Calculated properties

Crystal; System; Method; Remark; Through-thickness electric field in the film (positive along P, negative against it) [MV/cm]
a shorted capacitor of polar (Pca21) Hf0.5Zr0.5O2 (001) between W(110) electrodes; 8 cation planes thick, ordered alloy, bcc W strained to fit the film, abrupt single-domain model, polarization counted from cubic fluorite, with La in place of all the outermost cations and 1/2 O removed for each outermost cation at its top interface, polarized away from the top interface; PBEsol on r2SCAN+rVV10 geometries; not checked against measurements; -1.8
short-circuited Ru(0001)/Hf0.5Zr0.5O2(111)/Ru(0001) capacitor with a polar Pca2_1 film; 6 cation planes thick, ordered alloy, hcp Ru strained to fit the film, abrupt single-domain model, polarization counted from cubic fluorite, with 1/2 O removed and 1/2 F added for each outermost cation at its top interface, polarized toward the top interface; RPBE on r2SCAN+rVV10 geometries; not checked against measurements; 0.7